First-principles data

DFT (PBE) run on rock-salt ScN (space group Fm-3m), (110) surface, 6.4 Å film finished: conduction band minimum below the vacuum level = 2.5 eV
PBE0@PBE run on ordered Hf0.5Zr0.5O2 (space group P-4m2) finished: calculated largest eigenvalue gap in the neighborhood of the Fermi level = 6.994 eV, calculated energy gap between occupied and unoccupied states = 6.994 eV
optB88-vdW run on NbWS4 (space group P-6m2), neutral S vacancy (VS) (next to 3 Nb), supercell size: 24 atoms finished: DOS within ~0.4 eV of E_F = 0.288 states/eV per atom
DFT (PBE) run on PbGe(11-20) surface (space group R-3m), 6.9 Å slab finished: electron work function = 4.0 eV
DFT (PBEsol) run on monoclinic HfO2 (space group P21/c), (001) surface, 5.2 Å film (remark: doubtful: the cells may differ in a second way, such as a distortion that only some of them made, so their differences needn't come from the stated change) finished: conduction band minimum below the vacuum level = 2.8 eV [experimental value: HfO2 (phase not stated): electron affinity = 2.5 eV]
DFT (r2SCAN) run on ordered AlAs0.25Sb0.75 (space group P-43m) finished: calculated band gap E_g = 1.2 eV
RPBE run on Cu2ZnHfSe4 (space group C2) finished: calculated band gap E_g = 1.1 eV
DFT (PBE) run on PtSeTe (space group P3m1), neutral Se-on-Pt antisite defect (SePt), supercell size: 27 atoms finished: DOS within ~0.4 eV of E_F = 0.325 states/eV per atom
HSE06@PBE run on W3MoS6Se2 (space group Cm), sheet, 1 layer (remark: doubtful) finished: conduction band minimum below the vacuum level = 3.2 eV
vdW-DF-cx run on Hf3SSe4Te (space group P3m1), Br on the Te site (BrTe), 1 out of 4 (remark: doubtful: it includes the strain energy of another functional's geometry) finished: substitution energy E_sub = -1.2 eV
DFT (PBEsol) run on Ti3SiO8 (space group Immm) finished: average distance from Si to its 6 nearest neighbors = 1.812 Å
DFT-LDA run on magnesium tin nitride (space group P-6m2) (remark: doubtful) finished: DOS within ~0.4 eV of E_F = 0.068 states/eV per atom
r²SCAN+D4 run on Ca4PBiO (space group I4mm), neutral P vacancy (VP), relative to the pure elements, supercell of 35 atoms (remark: doubtful: it includes the strain energy of another functional's geometry) finished: E_f = 4.6 eV
hybrid DFT (HSE06) run on InGaAlAs3(11-20) surface (space group P3m1), 8.3 Å slab finished: calculated band gap E_g = 1.8 eV
DFT (PBE) run on La4Zr3O12 (space group R-3) finished: calculated band gap E_g = 4.0 eV
PBE+D3(BJ) run on ordered In0.25Ga0.75Te0.25Se0.75 (space group P3m1), neutral Te-on-In antisite defect (TeIn), (0001) biaxial strain ε = -0.75% (indexed on the ordered crystal's axes), 32 atoms per cell (remark: doubtful) finished: total spin magnetic moment of the cell = 0.114 μ_B, maximum spin magnetic moment on a single atom = 0.029 μ_B
hybrid DFT (HSE06) run on diamond cubic elemental silicon, neutral interstitial Cu (Cu_i), supercell size: 32 atoms finished: calculated largest eigenvalue gap in the neighborhood of the Fermi level = 0.653 eV, calculated energy gap between occupied and unoccupied states = 0.000 eV [experimental value: undoped Si (cubic, Fd-3m): band gap = 1.12 eV (298 K)]
DFT (PBE) run on ordered Hf0.25Zr0.75O2 (space group Amm2), neutral O vacancy (VO) (site 2 of 6), relative to the pure elements, supercell of 24 atoms (remark: doubtful: it includes the strain energy of another functional's geometry) finished: E_f = 5.8 eV
DFT (r2SCAN) run on LiTiO2 (space group I41/amd), (001) surface, 4.2 Å film (remark: doubtful) finished: electron work function = 2.1 eV
DFT (PBE) run on CoNiSi4 (space group P4/mmm), (101) surface, 12.3 Å film finished: electron work function = 4.9 eV
DFT-LDA run on Mn3NiTi2O8 (space group R-3m) (remark: not the ground state; doubtful: it includes the strain energy of another functional's geometry) finished: E_form = -2.2 eV atom⁻¹
PBE+D3(BJ) run on ordered Mg0.25Cd0.25Zn0.5O(010) surface (space group Cm), 8.3 Å slab (remark: doubtful: it includes the strain energy of another functional's geometry) finished: specific surface energy = 1.2 J/m^2
revPBE run on MnCr2O4 (space group I41md), P substituting for O (site 1 of 2), 1 in 16 (remark: doubtful: it includes the strain energy of another functional's geometry) finished: substitution energy E_sub = 4.7 eV
DFT (PBEsol) run on hafnium monosilicide(11-20) surface (space group P63/mmc), 9.3 Å slab finished: DOS within ~0.2 eV of E_F = 0.514 states/eV per atom